Calculated properties

* SnPdSe2(11-20) surface (space group R-3m), 5.9 Å film: SCAN+rVV10 (remark: doubtful: it includes the strain energy of another functional's geometry) γ_surf 0.54 J/m^2
* Pd6Ge2S (space group P31m), neutral vacant Pd site (4-fold site), 27-atom cell, from the pure elements: DFT (PBEsol) E_form 0.85 eV
* SnCd2Se4 (space group I-4): HSE06 hybrid DFT heat of formation -0.59 eV/atom
* Nb3B2 (space group P4/mbm): rSCAN electronic density of states near the Fermi level (within about 0.4 eV) 0.288 states/eV per atom
* CuNiMg4(101) surface (space group P4/mcc), 8.0 Å film: HSE06 hybrid DFT (remark: doubtful: it includes the strain energy of another functional's geometry) γ_surf 1.04 J/m^2
* NiAs-type TiSe, In at the Ti position, 1 in 18: r2SCAN+D3(BJ) electronic density of states near the Fermi level (within about 0.4 eV) 0.660 states/eV per atom
* Zn2HgTe3 (space group P3m1): PET-OMat-S (machine-learned potential) heat of formation -0.35 eV/atom
* CuTiHf(110) surface (space group P4/nmm), 8.6 Å film: r2SCAN+rVV10 electronic density of states near the Fermi level (within about 0.2 eV) 1.135 states/eV per atom
* 3R-AlCuO2, Se at the Al position, 1 in 7: r2SCAN-L (remark: doubtful: it includes the strain energy of another functional's geometry) ΔE_sub 9.97 eV
* TiTaSn4 (space group I4/mcm), neutral Sn-on-Ti antisite, 24-atom cell, from the pure elements: HSE06 hybrid DFT (remark: doubtful: it includes the strain energy of another functional's geometry) E_form 1.12 eV
* Mo2CeCSi2 (space group P4/mmm), Al at the Si position, 1 in 8: r2SCAN meta-GGA electronic density of states near the Fermi level (within about 0.4 eV) 1.174 states/eV per atom
* Be2LiNaAs2 (space group P-3m1): DFT (PBEsol) bulk modulus 48 GPa
* Ru3Ti4 (space group R-3): DFT (PBEsol) volume 14.4 Å³ per atom
* ZnLa2Si (space group P2_1/m): DFT (PBEsol) lowest zone-center optical phonon frequency (negative if imaginary) 64.36 cm-1
* TaCrGe (space group P-62m), (10-10) surface, 5.8 Å film: HSE06 hybrid DFT work function φ 4.33 eV
* Pt2Nb (space group Immm), Ni at the Pt position, 1 in 18: r2SCAN meta-GGA electronic density of states near the Fermi level (within about 0.4 eV) 0.546 states/eV per atom